Simulation summary

One Ar atom in hydrogenated amorphous carbon with 36 atomic percent hydrogen (simulated as C$_{96}$H$_{54}$) (at the bottleneck of one simulation cell, centered 1.46 Å from the nearest atom of the unperturbed glass, shortest guest–host contact Ar···H 1.93 Å) was studied in r²SCAN+rVV10 (remark: the glass is a bond-switching model), where its hop length d over the migration barrier equals 6.9 angstrom, its largest shift in position of a glass atom from before to after the hop equals 0.2 angstrom, its activation energy for that single hop out of the shallower well (coarser computational settings) equals 2.72 eV and its energy barrier for that single jump from its lower-energy side at coarser settings equals 3.34 eV. Within r²SCAN+rVV10//rev-vdW-DF2, atomic C coadsorbed with 6.2 preadsorbed O atoms per nm² on Mo(110) (cell cross-section 1.12 nm^2) (remark: the same calculation in rev-vdW-DF2 missed its lab check on clean surfaces; the layer rearranges into a higher form than its reference, and a lower one may exist) is found to have a formation energy referenced to gas-phase CH$_4$ and H$_2$ of 0.99 eV and a ΔΔE_ads vs. clean surface (positive = weaker binding) of 0.05 eV. wurtzite Al$_{0.67}$Sc$_{0.33}$N doped with 8.33% B on the cation sites ((0001) film, 0% epitaxial strain, one Al$_{28}$Sc$_{16}$B$_4$N$_{48}$ SQS supercell) was studied in LDA (remark: not checked against measurements), where its √(C$_{33}$^D/ρ) equals 7.94 km s⁻¹. MoF$_4$ adsorbed on the (110) facet of Mo$_5$Si$_3$ with Si as the terminating layer was studied in RPBE//rev-vdW-DF2 (remark: the same calculation in rev-vdW-DF2 missed its lab check on binding energies), where its harmonic ΔG$_{ads}$ at 200 °C, 10 Pa equals 0.29 eV, its harmonic ΔG$_{ads}$ at 300 °C, 10 Pa equals 0.60 eV and its harmonic ΔG$_{ads}$ at 400 °C, 10 Pa equals 0.90 eV.